Calculated properties

According to DFT-r2SCAN, V2FePd5 (I4/mmm) (remark: doubtful) has a lowest optical phonon at the zone centre (negative if imaginary) of 96.61 cm⁻¹.